First-principles data

compound, space group, functional, remark, B/G, longitudinal elastic wave velocity (v_l) [km/s], S-wave velocity V_S [km/s], average elastic wave velocity v_m [km/s], Debye temperature T_D [K], κ_min [W m⁻¹ K⁻¹]
BaIr2O6, P-31m, r2SCAN, -, 2.89, 4.32, 2.10, 2.36, 284, 0.78
monoclinic ScV(PO4)2, "C2/m, No. 12", r2SCAN+U, -, 1.65, 7.53, 4.36, 4.84, 643, 1.8
tetragonal Ca2NiIr4P3, "P-4m2, No. 115", r2SCAN, "metallic, and in good metals electrons carry most of the heat", 3.04, 5.03, 2.40, 2.70, 320, 0.86
triclinic C22H22CoN8O6S2, "P-1, No. 2", r2SCAN+rVV10, -, 1.97, 3.73, 2.05, 2.29, 314, 0.93
Sc3CuZn, Cmcm, r2SCAN, "metallic, and in good metals electrons carry most of the heat", 1.86, 5.40, 3.03, 3.37, 374, 0.89
CaLa3In4, P4/mmm, r2SCAN, "metallic, and in good metals electrons carry most of the heat", 2.30, 3.45, 1.81, 2.03, 194, 0.41
orthorhombic Y3Cu9Al2, "Immm, No. 71", r2SCAN, "metallic, and in good metals electrons carry most of the heat", 2.73, 4.88, 2.42, 2.72, 321, 0.85
tetragonal InPS4, "I-4, No. 82", r2SCAN, -, 1.68, 3.61, 2.08, 2.31, 235, 0.51
Y2ScCu4Si4, Immm, r2SCAN, "metallic, and in good metals electrons carry most of the heat", 1.38, 6.47, 3.92, 4.33, 510, 1.2
LiBaH3, Pm-3m, r2SCAN, -, 0.95, 4.96, 3.28, 3.59, 457, 1.2
Ca2Ru2Si2B, C2/m, r2SCAN, "metallic, and in good metals electrons carry most of the heat", 1.63, 5.95, 3.46, 3.83, 437, 1.1
PtP2O6, Pmna, r2SCAN, -, 1.75, 3.73, 2.12, 2.36, 294, 0.78